The reaction Si2H6(g) → SiH3* + SiH3* (dissociative adsorption; SiH3 goes to the N atom and SiH3 to the Al atom) at two bonded surface atoms (bare Al and bare N) on clean AlN(11-20) surface (simulation box cross-sectional area: 1.07 nm2) was studied in r²SCAN+rVV10, where its saddle-point distance R(Si···N) of the bond formed in the reaction equals 1.74 Å, its saddle-point distance R(Si···Al) of the bond formed in the reaction equals 2.51 Å, its Si-Si distance at the transition state (a bond that the reaction breaks) equals 2.84 Å and its TS imaginary frequency (lower bound) equals 334 cm^-1.